DFT results

[DFT (r2SCAN)] gallium nitride, complex formed by a N interstitial and a N interstitial, net charge 0 e: net Bader charge of one gallium atom located 2.5 Å from the center of the defect, for the higher-valued of 2 kinds of site there = 1.68 e, QTAIM charge of a single N atom 2.5 Å away from the defect centre = -1.59 e, 2-atom average of the N net atomic charge (Bader) at 2.6 Å from the defect center = -1.56 e, 2-atom average of the Ga net atomic charge (Bader) at 2.9 Å from the defect center = 1.64 e, 2-atom average of the N net atomic charge (Bader) at 3.1 Å from the defect center = -1.60 e, QTAIM charge of a single Ga atom 3.3 Å away from the defect centre = 1.62 e